With SevenNet-l3i5 (machine-learned potential), we obtain for C₄H₇I₂NTe₂ [Cc] ([001] axis strained uniaxially by +1.2%) a V/N of 19.8 Å³/atom.
With DFT-PBEsol, we obtain for CuCo₇Ta₃W [P3m1] a density of 13.68 g/cm³, an avg. NN distance r_NN of 2.458 Å, a lattice parameter a of 4.714 Å, a lattice constant c of 7.585 Å and a mean distance d_avg of the 16 nearest atoms from the W site of 2.782 Å.